DFT (LDA) run on Zn2InAl2 (1 0 0) surface (I4/mmm), 9.9 Å film finished: calculated bandgap = 0.00 eV
HSE06+D3(BJ) run on ZrTi2SnSe8 (P2/m), two-dimensional crystal, 1 layer finished: calculated bandgap = 0.47 eV
hybrid DFT (HSE06) run on Ca4La (11-20) surface (R-3m), 5.7 Å film finished: calculated bandgap = 0.00 eV
hybrid DFT (HSE06) run on Mg2CdO3 (Cc) finished: calculated bandgap = 3.21 eV
evGW0@r²SCAN run on K2Pt (Fm-3m) finished: calculated bandgap = 2.42 eV
DFT (LDA) run on MgY2Te4 (0 1 0) surface (C2/m), 6.4 Å film finished: calculated bandgap = 1.23 eV
hybrid DFT (HSE06) run on Hf2Ti3Ge4 (P2_1/c) finished: calculated bandgap = 0.00 eV
hybrid DFT (HSE06) run on CoNi2Se4 (0 0 1) surface (C2/m), 10.6 Å film finished: calculated bandgap = 0.00 eV
AM05 run on Mg2PdIn (P4/mmm) finished: calculated bandgap = 0.00 eV
HSE12s run on CsRbHCl (R3m) finished: calculated bandgap = 4.17 eV
HSE12 run on HfPtPb, thin (110)-oriented layer, about 11 Å thick, with Ge for the outermost Pb finished: calculated bandgap = 0.00 eV
HISS run on YIr4Ge6 (I-42m) finished: calculated bandgap = 0.00 eV